DFT-r2SCAN gives FeRhO3 (No. 148) a magnetisation μ0M in r2SCAN of 0.00 T. DFT-r2SCAN gives FeIBrF (No. 115) a magnetisation μ0M in r2SCAN of 0.00 T. DFT-r2SCAN gives MnOsSi (No. 62) a magnetisation μ0M in r2SCAN of 0.00 T. DFT-r2SCAN predicts that MnUO4 (No. 74) has a magnetisation μ0M in r2SCAN of 0.75 T and a self-consistent bound on the energy product in r2SCAN of 111 kJ/m³.